Calculated properties

compound; case; method; remark; lg of the substrate-to-substrate uptake rate ratio, Cu(111) divided by SiO2, T = 150 °C; lg of the substrate-to-substrate uptake rate ratio, Cu(111) divided by SiO2, T = 250 °C
clean Cu(111) compared with amorphous SiO2 with an OH density of 4.1 nm⁻²; "initial uptake of HfI4 after the inhibitor (dimethylamino)trimethylsilane (100 Pa; a layer with a one-molecule gap in each cell wherever it stays), precursor gas at 10 Pa"; transition-state theory on rev-vdW-DF2//r2SCAN+rVV10 (no better than guessing on published processes); "this method missed its lab check on sticking probabilities; first steps on ideal surfaces, not a film's selectivity; one patch of a glass that a learned potential made; the reference surface relaxed to a lower form; the slab has a lower form; this approach missed its lab check on selectivity; uptake on Cu(111) may be too high; uptake on SiO2 may be too high"; 6.2; 6.0